formula, symmetry, system, method, remark, result
O5 Si1 Sr3, "I4/mcm, #140", holes in the valence band, r2SCAN + spin-orbit coupling, -, Seebeck coefficient at 300 K (doping 1e+18 per cm³) 778 μV/K; Seebeck coefficient at 300 K (doping 1e+19 per cm³) 579 μV/K; Seebeck coefficient at 300 K (doping 1e+20 per cm³) 382 μV/K; Seebeck coefficient at 300 K (doping 1e+21 per cm³) 187 μV/K
Cr1 La2 O6, "C2/c, #15", holes in the valence band, HSE06 + spin-orbit coupling, -, Seebeck coefficient at 300 K (doping 1e+18 per cm³) 773 μV/K; Seebeck coefficient at 300 K (doping 1e+19 per cm³) 575 μV/K; Seebeck coefficient at 300 K (doping 1e+20 per cm³) 377 μV/K; Seebeck coefficient at 300 K (doping 1e+21 per cm³) 184 μV/K
dolomite-type BaSn(BO3)2, -, holes in the valence band, r2SCAN + spin-orbit coupling, "The holes are so heavy that they may hop rather than move in bands, which the calculation assumes", Seebeck coefficient at 300 K (doping 1e+18 per cm³) 798 μV/K; Seebeck coefficient at 300 K (doping 1e+19 per cm³) 600 μV/K; Seebeck coefficient at 300 K (doping 1e+20 per cm³) 402 μV/K; Seebeck coefficient at 300 K (doping 1e+21 per cm³) 206 μV/K
Cu1 In1 S2, "R3m, #160", n-type carriers, HSE06 + spin-orbit coupling, -, Seebeck coefficient at 300 K (doping 1e+18 per cm³) -67 μV/K; Seebeck coefficient at 300 K (doping 1e+19 per cm³) -92 μV/K; Seebeck coefficient at 300 K (doping 1e+20 per cm³) -31 μV/K
cubic double perovskite Ba2BiTaO6, -, n-type carriers, HSE06 + spin-orbit coupling, -, Seebeck coefficient at 300 K (doping 1e+18 per cm³) -539 μV/K; Seebeck coefficient at 300 K (doping 1e+19 per cm³) -342 μV/K; Seebeck coefficient at 300 K (doping 1e+20 per cm³) -162 μV/K; Seebeck coefficient at 300 K (doping 1e+21 per cm³) -54 μV/K
La2Ti2SiO9, C2/m, electrons, r2SCAN + spin-orbit coupling, -, Seebeck coefficient at 300 K (doping 1e+18 per cm³) -687 μV/K; Seebeck coefficient at 300 K (doping 1e+19 per cm³) -489 μV/K; Seebeck coefficient at 300 K (doping 1e+20 per cm³) -288 μV/K; Seebeck coefficient at 300 K (doping 1e+21 per cm³) -74 μV/K
Li4 O5 W1, "P-1, #2", n-type carriers, HSE06 + spin-orbit coupling, -, Seebeck coefficient at 300 K (doping 1e+18 per cm³) -742 μV/K; Seebeck coefficient at 300 K (doping 1e+19 per cm³) -544 μV/K; Seebeck coefficient at 300 K (doping 1e+20 per cm³) -345 μV/K; Seebeck coefficient at 300 K (doping 1e+21 per cm³) -149 μV/K
CdZnS2, P-4m2, holes, HSE06 + spin-orbit coupling, -, Seebeck coefficient at 300 K (doping 1e+18 per cm³) 531 μV/K; Seebeck coefficient at 300 K (doping 1e+19 per cm³) 337 μV/K; Seebeck coefficient at 300 K (doping 1e+20 per cm³) 163 μV/K; Seebeck coefficient at 300 K (doping 1e+21 per cm³) 65 μV/K
Cd2 Cu1 In1 S4, "I-42m, #121", holes in the valence band, r2SCAN + spin-orbit coupling, "The undoped crystal's own electrons and holes change the coefficient by 10 μV/K or more up to 10¹⁸ per cm³ at 600 K and up to 10¹⁹ at 900 K, and the second set's often at heavier doping and lower temperature too. Those values, of which some even have their sign reversed, hang on the gap, and on giving electrons and holes the same relaxation time. r2SCAN usually makes a gap too narrow. HSE06 gives these bands a gap of 1.47 eV", Seebeck coefficient at 300 K (doping 1e+18 per cm³) 595 μV/K; Seebeck coefficient at 300 K (doping 1e+19 per cm³) 401 μV/K; Seebeck coefficient at 300 K (doping 1e+20 per cm³) 229 μV/K; Seebeck coefficient at 300 K (doping 1e+21 per cm³) 96 μV/K
Al2 Hf1 O5, "Cmcm, #63", holes in the valence band, HSE06 + spin-orbit coupling, -, Seebeck coefficient at 300 K (doping 1e+18 per cm³) 549 μV/K; Seebeck coefficient at 300 K (doping 1e+19 per cm³) 354 μV/K; Seebeck coefficient at 300 K (doping 1e+20 per cm³) 184 μV/K; Seebeck coefficient at 300 K (doping 1e+21 per cm³) 98 μV/K
Mg1 Mo1 O4, "C2/c, #15", n-type carriers, r2SCAN + spin-orbit coupling, -, Seebeck coefficient at 300 K (doping 1e+18 per cm³) -622 μV/K; Seebeck coefficient at 300 K (doping 1e+19 per cm³) -425 μV/K; Seebeck coefficient at 300 K (doping 1e+20 per cm³) -232 μV/K; Seebeck coefficient at 300 K (doping 1e+21 per cm³) -77 μV/K
Al3 Cs2 F12 Na1, "R-3m, #166", n-type carriers, r2SCAN + spin-orbit coupling, -, Seebeck coefficient at 300 K (doping 1e+18 per cm³) -403 μV/K; Seebeck coefficient at 300 K (doping 1e+19 per cm³) -212 μV/K; Seebeck coefficient at 300 K (doping 1e+20 per cm³) -68 μV/K